Computed values

When an O atom (bonded to 3 In and 1 Zn at 2.09 to 2.48 Å) in non-crystalline In–Ga–Zn oxide with [In]:[Ga]:[Zn] = 4:1:1 (melt-quench model no. 5, without defects) is calculated with LAK on r2SCAN geometries (remark: such values missed their lab check; a learned potential made the glass), the quadrupole coupling C_Q of ¹⁷O is -2.90 MHz.

We ran LAK on r2SCAN geometries on an O atom (bonded to 3 Ga at 1.88 to 1.97 Å) in amorphous In-Ga oxide (In:Ga = 1:1) (defect-free, quenched sample 8) (remark: such values missed their lab check; a learned potential made the glass) and found that its quadrupole coupling C_Q of ¹⁷O is 5.05 MHz.

When an O atom (bonded to 2 In and 1 Ga at 1.91 to 2.05 Å) in amorphous In-Ga oxide (In:Ga = 1:2) (defect-free, quenched sample 3) is calculated with r2SCAN with semicore states (remark: such values missed their lab check; a learned potential made the glass), the quadrupole coupling C_Q of ¹⁷O is 5.21 MHz.

We ran HSE06 on r2SCAN geometries on an O atom (bonded to 2 In and 2 Zn; 3.15 Å from the defect) at an O vacancy holding one H (charge +1; as H on metal; the missing O was bonded to 4 Zn; nearest metals Zn at 1.9 Å, Zn at 1.9 Å, Zn at 2.0 Å, Zn at 2.5 Å and Zn at 3.5 Å) in amorphous In-Zn-O with In:Zn = 1:2 (remark: such values missed their lab check; a learned potential made the glass) and found that its quadrupole coupling C_Q of ¹⁷O is -2.45 MHz.

When an O atom (bonded to 1 Ga and 3 Zn; 3.03 Å from the defect) at interstitial H (charge -1; as a hydroxyl; nearest metals Zn at 2.2 Å, Zn at 2.4 Å, Zn at 2.4 Å, Zn at 2.4 Å and Zn at 2.7 Å) in amorphous Ga-Zn oxide (Ga:Zn = 1:2) is calculated with r2SCAN (remark: such values missed their lab check; a learned potential made the glass; metals trap two of the electrons, and in HSE06 such forms are almost never as stable as charge +1; includes a lasting rearrangement of the glass), the quadrupole coupling C_Q of ¹⁷O is -2.20 MHz and the field-gradient asymmetry η is 0.61.

When an O atom (bonded to 3 In; 2.96 Å from the defect) at an O vacancy holding one H (charge +1; as H on metal; the missing O was bonded to 3 In; nearest metals In at 1.7 Å, In at 2.0 Å, In at 3.3 Å, Zn at 3.5 Å and In at 3.6 Å) in amorphous In-Zn oxide (In:Zn = 2:1) is calculated with HSE06 on r2SCAN geometries (remark: such values missed their lab check; a learned potential made the glass; includes a lasting rearrangement of the glass), the quadrupole coupling C_Q of ¹⁷O is 4.76 MHz.

When an O atom (bonded to 3 Ga; 2.90 Å from the defect) at an O vacancy holding one H (charge +1; as H on metal; the missing O was bonded to 3 Ga; nearest metals Ga at 1.8 Å, Ga at 2.3 Å, Ga at 3.1 Å, Zn at 3.1 Å and Ga at 3.5 Å) in amorphous Ga-Zn oxide (Ga:Zn = 5:1) is calculated with HSE06 on r2SCAN geometries (remark: such values missed their lab check; a learned potential made the glass), the quadrupole coupling C_Q of ¹⁷O is 5.95 MHz.

When an O atom (bonded to 2 In and 1 Zn at 1.99 to 2.14 Å) in amorphous In-Zn oxide (In:Zn = 1:1) (defect-free, quenched sample 5) is calculated with r2SCAN with semicore states (remark: such values missed their lab check; a learned potential made the glass), the quadrupole coupling C_Q of ¹⁷O is 5.04 MHz.

We ran r2SCAN on an O atom (bonded to 2 In and 2 Ga; 3.99 Å from the defect) at interstitial H (charge -1; as a hydroxyl; nearest metals In at 2.6 Å, In at 2.6 Å, In at 2.6 Å, Ga at 2.8 Å and In at 2.9 Å) in amorphous In-Ga oxide (In:Ga = 2:1) (remark: such values missed their lab check; a learned potential made the glass; it may ionize in a larger cell; metals trap two of the electrons, and in HSE06 such forms are almost never as stable as charge +1) and found that its quadrupole coupling C_Q of ¹⁷O is 2.39 MHz and its field-gradient asymmetry η is 0.66.

We ran r2SCAN on an O atom (bonded to 3 Ga; 3.70 Å from the defect) at an O vacancy (charge +2; the missing O was bonded to 2 Ga and 2 Zn; nearest metals Ga at 2.2 Å, Zn at 2.4 Å, Ga at 2.4 Å, Zn at 2.7 Å and Zn at 2.8 Å) in amorphous Ga-Zn-O with Ga:Zn = 2:1 (remark: such values missed their lab check; a learned potential made the glass) and found that its quadrupole coupling C_Q of ¹⁷O is 5.35 MHz and its field-gradient asymmetry η is 0.27.

When an O atom (bonded to 1 In, 1 Ga and 1 Zn; 2.50 Å from the defect) at an O vacancy with one H 3.5 Å away (charge -1; as H on metal; the missing O was bonded to 1 In, 1 Ga and 1 Zn; the metals nearest to the vacant site are Zn at 1.7 Å, In at 1.9 Å, In at 2.4 Å, Zn at 3.3 Å and In at 3.4 Å) in non-crystalline In–Ga–Zn oxide with [In]:[Ga]:[Zn] = 2:1:2 is calculated with LAK on r2SCAN geometries (remark: such values missed their lab check; a learned potential made the glass; it may ionize in a larger cell; metals trap two of the electrons, and in HSE06 such forms are almost never as stable as charge +1), the quadrupole coupling C_Q of ¹⁷O is 4.04 MHz.

We ran HSE06 on r2SCAN geometries on an O atom (bonded to 3 Ga; 2.79 Å from the defect) at an O vacancy holding one H (charge -1; as H on metal; the missing O was bonded to 3 Ga; nearest metals Ga at 1.4 Å, Ga at 1.7 Å, Ga at 2.1 Å, Ga at 3.1 Å and Ga at 3.5 Å) in a-Ga$_2$O$_3$ (remark: such values missed their lab check; a learned potential made the glass; metals trap two of the electrons) and found that its quadrupole coupling C_Q of ¹⁷O is 6.34 MHz.

We ran LAK on r2SCAN geometries on an O atom (of a hydroxyl; neighbours Ga at 1.92 Å (which has 3 O), Zn at 2.09 Å (4 O), Zn at 2.11 Å (4 O); H at 0.984 Å; 0.98 Å from the defect) at an O vacancy holding two H (charge +2; as one H on metal and a hydroxyl; the missing O was bonded to 1 Ga and 3 Zn; nearest metals Ga at 1.6 Å, Zn at 2.1 Å, Zn at 2.1 Å, Zn at 2.6 Å and In at 3.4 Å) in non-crystalline In–Ga–Zn oxide with [In]:[Ga]:[Zn] = 1:3:6 (remark: such values missed their lab check; a learned potential made the glass) and found that its quadrupole coupling C_Q of ¹⁷O is -5.32 MHz and its field-gradient asymmetry η is 0.45.

When an O atom (bonded to 3 Ga at 1.83 to 2.08 Å) in amorphous Ga-Zn-O with Ga:Zn = 1:1 (melt-quench model no. 8, without defects) is calculated with LAK on r2SCAN geometries (remark: such values missed their lab check; a learned potential made the glass), the quadrupole coupling C_Q of ¹⁷O is 4.07 MHz.

When an O atom (bonded to 1 In and 2 Ga at 1.82 to 2.05 Å) in amorphous In-Ga-O with In:Ga = 1:5 (melt-quench model no. 5, without defects) is calculated with LAK on r2SCAN geometries (remark: such values missed their lab check; a learned potential made the glass; the sign means little, as η is near 1), the quadrupole coupling C_Q of ¹⁷O is -4.48 MHz.

When an O atom (bonded to 1 In, 1 Ga and 1 Zn; 3.33 Å from the defect) at an O vacancy holding one H (charge -1; as H on metal; the missing O was bonded to 1 In, 2 Ga and 1 Zn; nearest metals Ga at 1.8 Å, Ga at 2.2 Å, In at 2.5 Å, Ga at 3.0 Å and Zn at 3.2 Å) in non-crystalline In–Ga–Zn oxide with [In]:[Ga]:[Zn] = 3:2:1 is calculated with HSE06 on r2SCAN geometries (remark: such values missed their lab check; a learned potential made the glass; it may ionize in a larger cell; metals trap two of the electrons, and in HSE06 such forms are almost never as stable as charge +1; includes a lasting rearrangement of the glass; the sign means little, as η is near 1), the quadrupole coupling C_Q of ¹⁷O is -4.78 MHz.